Calculated properties

face-centered cubic Pt
functional: PBEsol
cell parameter a: 3.917 Å
mass density: 21.56 g/cm^3
mean nearest-neighbour distance: 2.770 Å
minimum distance between any two atoms: 2.770 Å
measured: a = 3.931 Å (fcc, 293 K), density 21.4 g/cm³ (at STP)

ThIrGa (space group P31m)
functional: r²SCAN
cell parameter a: 7.227 Å
unit-cell parameter c: 4.089 Å

rock-salt BaS (space group Fm-3m), La substituting for Ba, 6.25% La
functional: r²SCAN
cell parameter a: 6.380 Å
average distance from the impurity site to the 6 nearest atoms: 2.999 Å
relative variation of the volume per atom: -1.970 %

Sr2TiTaO6 (space group I4/m), Zr dopant on a Ta site, 1 in 4
functional: PBEsol
cell parameter a: 5.594 Å
unit-cell parameter c: 7.992 Å
average distance from the impurity site to the 6 nearest atoms: 2.070 Å
relative variation of the volume per atom: 0.727 %

BiSb2Te3 (space group P3m1)
functional: PBE+D3(BJ)
cell parameter a: 4.337 Å
unit-cell parameter c: 23.48 Å

MoVS4 (space group P-6m2), Sc dopant on a vanadium site, 1 in 4
functional: PBE+D3(BJ)
cell parameter a: 3.183 Å
unit-cell parameter c: 11.83 Å
average distance from the impurity site to the 6 nearest atoms: 2.479 Å
relative variation of the volume per atom: 2.753 %

SnSi5C6 (space group R3)
functional: PBE
cell parameter a: 5.504 Å
unit-cell parameter c: 15.64 Å

Ga3SbAs2 (space group P3m1), Pb dopant on a Ga site (next to 3 As and 1 Sb), 16.7% Pb
functional: PBE
cell parameter a: 4.265 Å
unit-cell parameter c: 10.64 Å
average distance from the impurity site to the 4 nearest atoms: 2.858 Å
relative variation of the volume per atom: 7.591 %

Ga5AlAs6 (space group P3m1)
functional: PBE
cell parameter a: 4.061 Å
unit-cell parameter c: 20.08 Å

YPtSb (space group F-43m), Ge substituting for Sb, 12.5% Ge
functional: r²SCAN
cell parameter a: 6.566 Å
average distance from the impurity site to the 4 nearest atoms: 2.804 Å
relative variation of the volume per atom: -0.856 %

CuGaTe2 (space group R-3m), Co dopant on a Cu site, 1 in 7
functional: PBE
cell parameter a: 4.024 Å
unit-cell parameter c: 19.79 Å
average distance from the impurity site to the 6 nearest atoms: 2.620 Å
relative variation of the volume per atom: -0.107 %

Si3Ge2Sn (space group P3m1), In dopant on a Si site (next to 1 Ge and 3 Si), 1 in 12
functional: PBEsol
cell parameter a: 4.056 Å
unit-cell parameter c: 9.979 Å
average distance from the impurity site to the 4 nearest atoms: 2.557 Å
relative variation of the volume per atom: 1.974 %

Ni2Cu3 (space group R-3m), Pt substituting for Ni, 25% Pt
functional: PBEsol
cell parameter a: 2.553 Å
unit-cell parameter c: 30.68 Å
average distance from the impurity site to the 12 nearest atoms: 2.618 Å
relative variation of the volume per atom: 6.377 %

wurtzite MgO, Al dopant on a Mg site, 1 in 18
functional: PBEsol
cell parameter a: 3.290 Å
unit-cell parameter c: 5.076 Å
average distance from the impurity site to the 4 nearest atoms: 1.812 Å
relative variation of the volume per atom: 0.562 %

Hf2TiSe4Te2 (space group P3m1)
functional: r2SCAN+D3(BJ)
cell parameter a: 3.752 Å
unit-cell parameter c: 19.11 Å

GaAl2As3 (space group I-4m2)
functional: PBEsol
cell parameter a: 4.024 Å
unit-cell parameter c: 17.04 Å

BaZnAsF (space group P4/nmm), O dopant on a F site, 25% O
functional: PBEsol
cell parameter a: 4.173 Å
unit-cell parameter c: 9.784 Å
average distance from the impurity site to the 4 nearest atoms: 2.479 Å
relative variation of the volume per atom: 2.338 %

Sn2GeSi7 (space group Cm), B dopant on a Si site (site 4 of 7), 7.14% B
functional: PBE
cell parameter a: 20.67 Å
length of lattice vector b: 3.984 Å
unit-cell parameter c: 5.639 Å
average distance from the impurity site to the 4 nearest atoms: 2.179 Å
relative variation of the volume per atom: -4.425 %

HfTiSi2 (space group P2_1/m)
functional: PBE
cell parameter a: 5.142 Å
length of lattice vector b: 3.713 Å
unit-cell parameter c: 6.751 Å
mass density: 7.282 g/cm^3
mean nearest-neighbour distance: 2.537 Å
β angle of the conventional unit cell: 90.96 °

InSc3O6 (space group R3)
functional: PBEsol
cell parameter a: 5.364 Å
unit-cell parameter c: 14.31 Å
mass density: 4.830 g/cm^3
mean nearest-neighbour distance: 2.067 Å
mean Sc–neighbor distance (6 nearest neighbors): 2.125 Å

Pb4S2SeTe (space group R3m), As dopant on a Se site, 1 in 4
functional: PBE
cell parameter a: 4.360 Å
unit-cell parameter c: 43.02 Å
average distance from the impurity site to the 6 nearest atoms: 3.015 Å
relative variation of the volume per atom: -0.846 %

fluorite-type Al2Cu (space group Fm-3m)
functional: r²SCAN
cell parameter a: 5.733 Å

ScBi2AlO6 (space group R-3), Sn dopant on a Bi site, 1 in 8
functional: PBEsol
cell parameter a: 5.609 Å
unit-cell parameter c: 13.24 Å
average distance from the impurity site to the 6 nearest atoms: 2.302 Å
relative variation of the volume per atom: -0.450 %

Ge5SiN8 (space group R-3m), B substituting for Ge (4-fold site), 1 in 10
functional: PBEsol
cell parameter a: 5.691 Å
unit-cell parameter c: 13.97 Å
average distance from the impurity site to the 4 nearest atoms: 1.723 Å
relative variation of the volume per atom: -3.403 %

LiMnAs (space group P4/nmm)
functional: PBEsol
remark: not the ground state
cell parameter a: 3.820 Å
unit-cell parameter c: 6.145 Å
mass density: 5.066 g/cm^3
mean nearest-neighbour distance: 2.425 Å
minimum distance between any two atoms: 2.370 Å
measured: LiMnAs (LiMnP type, P4/nmm): density 4.02 g/cm³ (measured density)

YAg4In (space group F-43m)
functional: LDA
cell parameter a: 7.662 Å

RbAgF3 (space group I4/mcm), Cs substituting for Rb, 1 in 6
functional: PBEsol
cell parameter a: 6.178 Å
unit-cell parameter c: 8.657 Å
average distance from the impurity site to the 12 nearest atoms: 3.114 Å
relative variation of the volume per atom: 0.716 %

AlB2-type MgB2 (space group P6/mmm), O substituting for B, 1 in 16
functional: LDA
cell parameter a: 3.070 Å
unit-cell parameter c: 3.520 Å
average distance from the impurity site to the 3 nearest atoms: 1.798 Å
relative variation of the volume per atom: 3.655 %

InCu3O2 (space group R-3m)
functional: PBE
cell parameter a: 5.908 Å
unit-cell parameter c: 9.872 Å
mass density: 5.634 g/cm^3
mean nearest-neighbour distance: 1.978 Å
minimum distance between any two atoms: 1.869 Å

In2SeS (space group P-6m2), Cl substituting for Se, 1 in 8
functional: PBE+D3(BJ)
cell parameter a: 3.959 Å
unit-cell parameter c: 16.36 Å
average distance from the impurity site to the 3 nearest atoms: 2.739 Å
relative variation of the volume per atom: 0.138 %

Co3Ni2Si10 (space group C2/m), Zn substituting for Si (site 5 of 5), 1 in 30
functional: PBEsol
cell parameter a: 6.533 Å
length of lattice vector b: 3.772 Å
unit-cell parameter c: 15.58 Å
average distance from the impurity site to the 4 nearest atoms: 2.405 Å
relative variation of the volume per atom: 0.473 %

CdHgSTe (space group R3m), Al substituting for Cd, 1 in 7
functional: PBEsol
cell parameter a: 4.379 Å
unit-cell parameter c: 21.23 Å
average distance from the impurity site to the 4 nearest atoms: 2.529 Å
relative variation of the volume per atom: -0.502 %